Calculated properties

Crystal	Space group	Case	Method	Remark	Result
vacancy on the C site near the SiO₂-on-4H-SiC(11̄00) interface	-	distance to interface 2: 1.2 Å, within 4H-SiC, site coordination: 4 Si	HSE	one site in one model; a metastable level; this method missed its lab check	(0/-1) charge transition level above the VBM of amorphous SiO₂ 5.44 eV; trap depth below the conduction band of amorphous SiO₂, 0/-1 transition 2.03 eV
gaseous V(OMe)	-	name: methoxovanadium	binary-encounter-Bethe (BEB) theory on G0W0 levels//ωB97X-D3(BJ)	not checked against measurements	total electron-impact ionization cross section at 50 eV 9.62 Å²; total electron-impact ionization cross section at 70 eV 10.1 Å²; total electron-impact ionization cross section at 100 eV 9.94 Å²; total electron-impact ionization cross section at 200 eV 8.15 Å²; total electron-impact ionization cross section at 500 eV 4.96 Å²; total electron-impact ionization cross section at 1000 eV 3.06 Å²
amorphous In-Zn mixed oxide with a molar In-to-Zn ratio of 2:1	-	O atom (bonded to 2 In and 2 Zn; 2.64 Å from the defect) at interstitial H (charge -1; as H on metal; nearest metals Zn at 1.8 Å, In at 1.9 Å, Zn at 2.3 Å, Zn at 2.9 Å and In at 3.5 Å)	LAK on r²SCAN geometries	such values missed their lab check; a learned potential made the glass; usually not the lowest form at this charge	¹⁷O quadrupolar coupling constant C_Q 1.40 MHz
cubic Sc₂O₃	-	H interstitial defect adjacent to an Al dopant on a Sc site, charge +1, C1 symmetry, local vibrational mode: the 3rd highest of 3, a bend or wag of H across its bond to O	r²SCAN	-	ν_harm 872 cm^-1; harmonic frequency ω with an O atom 0.99 Å away from the defect's H labeled as ¹⁸O instead of ¹⁶O 871 cm^-1
wurtzite AlN	P63mc	Ge on Al's site next to Ti on Al's site, charge +1, spin 1/2, about Cs symmetry, nucleus: N with 3 Al at 1.87 to 1.90 Å and 1 Ti at 1.95 Å, 1.95 Å from the atom with the most spin, mean of 2 alike	PBEsol on HSE06 geometries	-	isotropic ¹⁴N hfcc -2.60 MHz; ¹⁴N anisotropic hyperfine constant b (A∥ = a + 2b) 0.41 MHz; quadrupolar coupling constant C_Q for nitrogen-14 -0.79 MHz; N↑ − N↓ in the atom's Voronoi cell 0.003 electrons
reaction Mo(CH2CHCH2)Cp(CO)2* → Mo(cyclo[CCHCHCHCH])(CH2CHCH2)(CO)2* + H* on Mo(321) precovered with 10.8 H per nm²	-	cell cross-section 1.67 nm^2	harmonic transition-state theory on rev-vdW-DF2	this method missed its lab check on clean surfaces' barriers; the barrier may be too high, as the path starts above the reactants' lowest state; the barrier may be too low, as DFT didn't follow the whole path; may be too fast, as any rise to the separated fragments isn't counted	log10 of the reactive sticking coefficient at 300 °C, neglecting site blocking by the layer 0.0
gaseous NbH2Cp2I	-	-	ωB97X-D3(BJ)	-	dipole moment 6.69 D
amorphous Al2O3 with 7.2 OH per nm²	-	etch step *Al + *OH + HF(g) → *Al-F + H2O(g) (HF turning OH into H2O), 1.11 nm² cell	rev-vdW-DF2//r²SCAN+rVV10	not checked against measurements; a barrierless path may exist; a better way to the gas may need less; one patch of a glass that a learned potential made; other bonds change too; the surface is metastable, as it has a lower form	overall energy barrier, desorption included (largest energy rise from any state to any later state) 1.09 eV
amorphous In-Ga-Zn oxide (In:Ga:Zn = 1:2:1)	-	O atom (neighbours Ga at 1.84 Å (which has 4 O), Zn at 1.88 Å (4 O), Zn at 1.94 Å (3 O); 2.67 Å from the defect) at an O vacancy holding one H (charge -1; as H on metal; the missing O was bonded to 2 In and 1 Ga; nearest metals Zn at 1.6 Å, Ga at 1.7 Å, In at 2.3 Å, In at 2.5 Å and In at 3.7 Å)	LAK ΔSCF on r²SCAN geometries	not checked against measurements; a learned potential made the glass; metals trap two of the electrons, and in HSE06 such forms are almost never as stable as charge +1; without the cell's charged background, about 0.2 eV higher per unit of positive charge	oxygen 1s core-level binding energy minus its mean value in the film without defects -0.50 eV
Mg diffusion along the coincidence interface of Rh(111) with Ti-terminated TiN(111)	-	matched at 16:13 surface cells, rotated by 13.9°, TiN strained by -0.4% and -0.4%	GGA-PBEsol	the same calculation in r2SCAN missed its lab check; an idealized interface; metastable, as the host can rebuild around the defect	migration barrier of the Mg_Rh–V_Rh complex in the [1̄01] direction 2.08 eV; migration barrier of the Mg_Rh–V_Rh complex in the [12̄1] direction 2.08 eV
amorphous Ga-Zn mixed oxide with a molar Ga-to-Zn ratio of 1:5	-	Zn atom (with a share of the trapped electrons; neighbours O at 1.87 and 2.02 Å; nearest metal Zn at 2.44 Å; 3.09 Å from the defect) at interstitial H (charge -1; as a hydroxyl; nearest metals Zn at 2.4 Å, Zn at 2.5 Å, Zn at 2.5 Å, Zn at 2.8 Å and Zn at 3.1 Å)	LAK on r²SCAN geometries	such values missed their lab check; a learned potential made the glass; it may ionize in a larger cell; metals trap two of the electrons, and in HSE06 such forms are almost never as stable as charge +1	electric quadrupole interaction constant C_Q(⁶⁷Zn) 36.8 MHz; electric-field-gradient (EFG) asymmetry η 0.71
regular Si-O bond near the HfO₂(100) (orthorhombic)/SiO₂ (amorphous) interface	-	0.6 Å into the amorphous SiO2 from interface 1, total charge 0, reaction: among the atoms of Si-O + H2O, a step that breaks Hf-O, Hf-O and O-H and forms Hf-O and O-H	r²SCAN+rVV10	one path at one site in one model; not checked against measurements	initial-state energy relative to the isolated neutral site and gas-phase H₂O -1.29 eV; energy of the reaction-path end point relative to the neutral site and H₂O at infinite separation 0.22 eV
heavily selenium-doped SnO₂ (P42/mnm) with 1.04% oxygen-site substitution (5.7×10²⁰ cm⁻³)	-	neutral dopant superlattice, lattice fixed at the undoped r2SCAN value, C_s site, without SOC	TASK on r²SCAN geometries	not checked against measurements; another form is close in energy, and other methods may prefer it	calculated mean energy of the lowest impurity band in the gap above the valence band edge 0.25 eV; calculated E_IB,bottom − E_V for the lowest impurity band in the gap 0.21 eV; calculated upper edge of the lowest in-gap impurity band above the VBM 0.30 eV; filling fraction of the lowest-lying in-gap impurity band 100 %; share on Se of the lowest impurity band in the gap 24 %; Se neighbor projection of the lowest in-gap impurity band 9 %
diamond cubic Si	Fd3̄m, no. 227	Cr interstitial defect adjacent to Au on a lattice site, charge 0, spin 3/2, about C3v symmetry, nucleus: Si with 4 Si at 2.32 to 2.36 Å, 6.0 Å from the atom with the most spin, mean of 3 alike	HSE	may be spin-contaminated; sensitive to the k-mesh	N↑ − N↓ in the atom's Voronoi cell -0.016 electrons; local s-channel spin population (PAW-sphere projection) -0.001 electrons; spin-up minus spin-down p occupation in the atom's PAW sphere -0.006 electrons; d-orbital spin population in the atom's PAW sphere -0.001 electrons
ZrN	Fm-3m	Cu on Zr's site at the coherent twin boundary through the cations on (111)	RPBE on r²SCAN geometries	not checked against measurements; the reference site may not be converged; a lower structure may be missing	segregation energy at the site closest to the fault plane (negative = bound) 0.524 eV; segregation energy at the lowest-energy site near the fault (negative = bound) 0.053 eV
crystalline BaF₂	Fm-3m	etch reaction BaF2(s) + 2 H2(g) → BaH2(g) + 2 HF(g)	ωB97M-V//r²SCAN+rVV10	only r2SCAN+rVV10 has a lab check's verdict	net reaction energy per atom removed 8.80 eV
cleavage of chlorine from surface-bound SiBrCl₂, with SiBrCl and Cl both staying adsorbed, on Mo₅Si₃(110) terminated by silicon	-	-	rev-vdW-DF2	not checked against measurements	reaction energy with each species adsorbed separately -0.84 eV
NbOI₂-type TiOF₂ monolayer	-	structure relaxed starting from a polar configuration	r²SCAN+rVV10	this method missed its lab check; the polar form is unstable; another form is lower than the polar one	metal off-centring along the M–O chain axis 0.183 Å
Co	Fm3̄m, no. 225	bound vacancy–bromine pair, FM order, CN(Br–Co) = 12	r²SCAN on rescaled RPBE geometries	not checked against measurements; the small cell strains the interstitial, raising its energy; this functional tends to overestimate metals' moments	binding energy E_b between the vacancy and the Br interstitial (zero-point vibrations omitted, positive if binding is favourable) 5.25 eV; ZPE-corrected binding energy E_b between interstitial Br and the vacancy (RPBE ZPE, positive when binding is favourable) 5.28 eV
CuAu-I ordered InGaAs2	P-4m2	Si on Ga's site next to Zn on Ga's site, In and Ga in alternate (001) planes (the real alloy is mostly random), charge 0, Cs symmetry	r²SCAN	-	average distance between the defect Si and its 4 neighbouring As atoms in a supercell of 64 lattice sites sampled at a single k-point 2.407 Å; total spin moment m_spin 0 Bohr magnetons
one Nb-for-Si substitution 5.3 Å deep in ZrSi₂(021) with Si termination	-	setting with b > a > c, off-site relaxation of Nb	r²SCAN+rVV10 on rescaled rev-vdW-DF2 geometries	the same calculation in rev-vdW-DF2 missed its lab check on pure metals	substitutional energy of Nb at the Si site (μ_Nb and μ_Si from the pure solids) 2.61 eV
MnP-type NiSi (111) twin boundary with Mn in place of Ni	-	with 2.63 solute atoms per square nanometre	LDA	-	Mn impurity moment 1.56 Bohr magnetons
the gas-phase abstraction MoCp2Cl2 + H → MoCp2Cl + HCl	-	-	ωB97M-V on a saddle from the learned potential OrbMol-v2	not checked against measurements; DFT didn't confirm this saddle	electronic energy of the doublet transition state relative to the separated reactants 28.7 kJ mol⁻¹
HfO₂	P4₂/nmc, no. 137	Ir dopant on a Hf site	r²SCAN with HSE06 band edges	such peaks were too low in GaN	PL peak position for radiative electron capture by the 0 charge state 2.34 eV
CHCCHC* → CCHC* + CH* on Ir(111) precovered with 5.8 O atoms/nm²	-	cell cross-section 1.03 nm^2	rev-vdW-DF2	this method missed its lab check on clean surfaces' barriers; the barrier may be too high, as the path starts above the reactants' lowest state; the layer rearranges into a higher form than its reference, and a lower one may exist	E_a from the adsorbed reactant 1.66 eV; reverse barrier referenced to the products adsorbed separately 1.59 eV
O migration (inward) at ScSi(010) (Sc termination)	-	axes c < a < b, 1.7 O atoms/nm², from its most stable site up to 2.15 Å deep to that 2.15 to 4.3 Å deep	BEEF-vdW + harmonic transition-state theory on rescaled rev-vdW-DF2 geometries and vibrations	not checked against measurements; run without spin, though it may be magnetic	log10 of the rate coefficient in 1/s at 200 °C 9.7; log10 of the rate coefficient in 1/s at 300 °C 10.3; log10 of the rate coefficient in 1/s at 400 °C 10.7
Ge	Fd3̄m, no. 227	Ti dopant on the Ge lattice site at the Shockley partial with 30° between its line and Burgers vector, Burgers vector 1/6⟨112⟩, line along ⟨110⟩, glide plane (111), core structure: glide set, with its core atoms paired along the line, one defect per 16.1 Å of line	r²SCAN	this method missed its lab check in Si	defect–dislocation binding energy at E_F = E_V + 0.09 eV, positive for attraction 0.84 eV; defect–dislocation binding energy at E_F = E_V + 0.23 eV, positive for attraction 0.84 eV
wet-etch step in which aqueous HF₂⁻ breaks the Ta-O bond of the Ta₂O₅ cluster model TaO(OH)₂-OTaO(OH)₂	-	no further explicit solvent waters, etchant at 1 M, metal binds the new group first	PBE0-D3(BJ)/SMD//B3LYP-D4	this method missed its lab check; rough, as its top isn't a saddle; the metal has fewer neighbors than in many solids, so may react far more easily than its film; the metal may hold too few waters; with so few waters the barrier may be far off; ωB97M-V's barriers on metals are below measured ones; forms with a further bridge, which can be much lower, were left out	largest free energy barrier at 25 °C measured from the reactants or any preceding minimum 44.1 kJ mol⁻¹; base-10 logarithm of the per-bond Eyring rate in s⁻¹ at 25 °C and an etchant concentration of 1 mol L⁻¹ 5.1
structural model 2 of the SiO₂ film on Si₃N₄	-	N atom (bonded to 4 Si at 1.80 to 2.03 Å; 2.0 Å from the defect's centre; 5.5 Å into the amorphous Si3N4 from the other interface) at a Si dangling bond (backed by three N) (charge +1; 6.4 Å into the amorphous Si3N4 from the interface) in a stack	HSE	one small model of the interface	ground-state IAO charge of N -1.04 e
aqueous OH⁻ cleavage transition state of the Sc-N bond in the ScCl₂(H₂O)-NHSc(OH)₂(H₂O) cluster model of ScN	-	3 further explicit waters, etchant at 1 mol/L, hydrolysis; at this point: Sc-N breaks and H transfer	B3LYP-D4/C-PCM	-	r(Sc–N_leaving) 2.629 Å; magnitude of the imaginary frequency ν‡ 1065 cm^-1
NiSi₂	Fm3̄m, no. 225	Ta dissolved, chemical potentials bounded by the elemental phases or spontaneous vacancy formation, competing compounds not considered	r²SCAN	not checked against measurements; this route is in doubt	equilibrium activation energy for diffusion by the interstitial mechanism, relative to its most stable site (Ni-rich limit) 5.42 eV; equilibrium activation energy for diffusion by the interstitial mechanism, relative to its most stable site (Si-rich limit) 5.37 eV
C-type Y₂O₃	-	O self-interstitial adjacent to an Al dopant on an Y site, defect charge -2, Y site with CN = 6, host d(Y–O) = 2.25–2.33 Å	r²SCAN	such values missed their lab check	defect-induced change in the 1s binding energy of one oxygen atom 3.9 Å from the center of the defect (initial-state model, relative to the perfect crystal) -1.01 eV; defect-induced change in the 1s binding energy of one oxygen atom 4.3 Å from the center of the defect (initial-state model, relative to the perfect crystal) -1.13 eV